According to LDA, monoclinic (P21/c) Hf0.5Zr0.5O2 (clamped to the polar phase's (101) plane at +2% biaxial strain, in its own lowest orientation, one quasi-random Hf16Zr16O64 cell) (remark: not checked against measurements) has an energy relative to the polar orthorhombic Pca2_1 film of 16.7 meV per formula unit.
According to PBEsol on r2SCAN geometries, Sc diffusing by the vacancy mechanism in molybdenum phosphide (P-6m2, No. 187) (substituting for Mo, as a complex with a vacant Mo site) (remark: not checked against measurements; a structure wasn't relaxed in its final electronic state; activation energies built on it missed their lab check) has an in-plane migration barrier, (001) plane of 4.13 eV, an E_m (3D), upper bound of 5.66 eV and a highest saddle-point energy for solute jumps, relative to the most stable solute–vacancy pair of 2.24 eV.
According to r2SCAN on HSE06 geometries, the complex formed by N-site C and N-site C (CN–CN) in wurtzite aluminum nitride (charge +3, spin 1/2, about Cs symmetry, nucleus: C with 1 C at 1.34 Å and 4 Al at 1.93 to 2.30 Å, part of the defect, 1.34 Å from the atom with the most spin) has a Voronoi atomic spin population ρ of 0.285 electrons.
At the r2SCAN ΔSCF on r2SCAN+rVV10 geometries level, a C atom (bonded to O and Cr; one of 3 alike) of intact adsorbed Cr(CO)6 on Ru(0001)-(2×2) with 0.25 ML of O in hcp sites (coverage 0.99 × 10¹⁴ cm⁻²) (remark: its lab check passed, but had no case like this; at best metastable, as a reacted form is lower) shows a C 1s core-level binding energy (CLBE, Fermi-level reference, aligned to one measured peak) of 286.24 eV.
At the r2SCAN+rVV10 level, MeOH adsorbed on bare rutile GeO2(110) (non-dissociative adsorption, θ = 0.93 nm⁻²) shows a surface deformation energy of 0.51 eV, an adsorbate deformation energy of 0.13 eV, an interaction term of the adsorption energy, with adsorbate and surface in their deformed geometries of -2.39 eV, a change in nonlocal dispersion energy on adsorption of -0.26 eV, a ΔE_ZPE on adsorption of 0.08 eV and an ω_max of the adsorbate (harmonic) of 3167 1/cm.
According to PBEsol, the 8-formula-unit BaTiO3 perovskite supercell with 1 Ca substituted for Ba and 1 Zr for Ti (single SQS cell, stress σ = 0, SG R3m, pseudocubic setting with a ≤ b ≤ c) (remark: not checked against measurements) has a lattice parameter a of 4.004 Å, a b-axis lattice constant of 4.004 Å, a cell length c of 4.004 Å, a formula-unit volume of 64.21 Å³, an average bond angle at the anions bridging octahedra of 172.1 deg and a largest cell-angle deviation Δθ_max from 90° of 0.2 deg.
At the r²SCAN level, an O atom (bonded to 4 In; 2.63 Å from the defect) at an O vacancy (charge +2; the missing O was bonded to 3 In and 1 Ga; nearest metals In at 2.2 Å, Ga at 2.2 Å, In at 2.3 Å, In at 2.5 Å and In at 3.3 Å) in amorphous InGaO_x (In/Ga = 3/1) (remark: such values missed their lab check; a learned potential made the glass; the structure isn't a minimum in HSE06) shows an oxygen-17 quadrupolar coupling C_Q of 2.19 MHz and an EFG asymmetry parameter η of 0.81.
According to r²SCAN, the complex formed by a substitutional S dopant and a substitutional C dopant (SGe–CGe) in diamond-cubic germanium (Fd-3m, No. 227) (at the measured lattice, charge 0, C3v symmetry, atom: the defect's S, with 3 Ge as neighbours) has an Einstein wavenumber ν̃_E in the stiffest direction with the remaining atoms held fixed of 244 1/cm, an Einstein wavenumber along the intermediate principal axis (all other atoms fixed) of 244 1/cm and a lowest principal Einstein frequency of the atom with the rest of the lattice held fixed of 188 1/cm.
According to RPBE//rev-vdW-DF2, the reaction MoH2Cp2* → MoHCp2* + H* on Si-terminated tetragonal MoSi2(112) precovered with 6.1 Cl per nm² (supercell area of 1.65 nm²) (remark: the surface itself rearranges; the layer rearranges into a higher form than its reference, and a lower one may exist; the search may have missed a lower arrangement of the layer; may include a further rebuilding of the surface; getting through the layer probably has a higher barrier) has an E_TS − E(gas-phase reactant) of 2.12 eV.
According to LC-ωPBE-D3(BJ)/SMD//B3LYP-D4, Si–Si bond rupture in aqueous medium with OH⁻ as the etching species (silicon represented by the cluster Si(SiH3)F2–SiH3) (microsolvated with 1 extra H2O, 1 mol·L⁻¹ etchant, associative (via adduct)) (remark: this method missed its lab check; no saddle was found, so a constrained structure stands in for it; in ωB97M-V/SMD it lies below a neighboring minimum, so is no barrier from that side; with so few waters the separated reactants lie too high, so the etchant seems too reactive) has a Gibbs free energy difference ΔG at 25 °C of transition state 1 (Si-O formation accompanied by H transfer) with respect to the sum of the isolated reactants of 29.4 kJ mol⁻¹.
At the DD-PBE0 on HSE06 geometries level, the complex formed by H at an interstitial site and Hf-site Mg (H_i–Mg_Hf) in hafnium oxide (Pca21, No. 29) (charge 0, spin 1/2, about C1 symmetry, nucleus: Mg with 7 O at 2.05 to 2.41 Å and 1 H at 2.16 Å, part of the defect, 2.1 Å from the atom with the most spin) (remark: this charge is never the stable one; the electron may be partly the host's own; the isotropic part lacks core polarization) shows a ²⁵Mg isotropic hyperfine coupling constant of 2.76 MHz and a ²⁵Mg axial hyperfine parameter b (A∥ = a + 2b) of -0.24 MHz.
According to transition-state theory on rev-vdW-DF2 with r2SCAN+rVV10's prefactor, a single Mg adatom supported on a MoSe2 monolayer sheet (remark: the same calculation in r2SCAN+rVV10 missed its lab check on barriers; only a scale, as the barrier is under 3 kT) has a Γ_hop per path in the easiest direction at 25 °C of 5.2e+11 s⁻¹, a Γ_hop per path in the easiest direction at 100 °C of 7.9e+11 s⁻¹, a Γ_hop per path in the easiest direction at 250 °C of 1.3e+12 s⁻¹ and a Γ_hop per path in the easiest direction at 400 °C of 1.6e+12 s⁻¹.
According to r2SCAN+rVV10, a 6-atom W cluster on graphene (lowest heaped or upright form) has a minimum W–W distance within the cluster of 2.44 Å, a d_min to surface C of 2.31 Å, a net Bader charge of the cluster of 1.44 e, a net Hirshfeld spin moment of the cluster of 0.0 μ_B and a cluster–support adhesion energy, E_adh (gas-phase cluster fixed in the adsorbed geometry as reference, positive for binding) of 3.81 eV.
At the HSE06 level, oxygen vacancy near the a-La2O3/a-SiO2 interface (2.4 Å from interface 1 in a-La2O3, coordinated by 3 La) (remark: one site in one model; a lower electronic state wasn't relaxed; not converged with the cell's size; a broken-symmetry spin state; this method missed its lab check) shows a defect effective U parameter centered on charge state -1 of 0.34 eV.
According to r2SCAN with half a core hole, an O atom (neighbours In at 2.07 Å (which has 5 O), In at 2.08 Å (5 O), In at 2.11 Å (4 O)) in amorphous In2O3 (defect-free, quenched sample 7, 1 eV broadening, energy scale calibrated to ZnO's measured peak) (remark: not checked against measurements; a learned potential made the glass) has an oxygen K-edge photoabsorption cross section at peak 1 of 4 of 1.19 Mb, an O K-edge absorption cross section at the 2nd of 4 peaks of 0.92 Mb, an absolute height of the 3rd of 4 oxygen K-edge absorption peaks of 0.57 Mb and an O K-edge XAS peak cross-section (peak 4 of 4) of 0.60 Mb.
According to TASK on r2SCAN geometries, Be-doped InAlP2 (P-4m2, 1.4×10²¹ cm⁻³, 12.5% of In sites substituted) (atomically ordered alloy, neutral dopants on a regular lattice, r2SCAN cell of the dopant-free crystal, SOC off) (remark: not checked against measurements) has a zone-folding-corrected Fermi velocity ratio v_F(doped)/v_F(undoped band) of 1.01, a retained spectral weight (unfolded band, Fermi surface) of 96 %, a Be-projected weight of the band at E_F of 1.3 % and a host band weight on the substitution site before doping (at the Fermi surface) of 2.1 %.